First-principles data

r2SCAN+rVV10 run on MgAl2Se4 (R-3m) finished: hull distance = 23 meV atom⁻¹, crystal binding energy relative to isolated atoms = 4.00 eV per atom, density = 3.90 g cm⁻³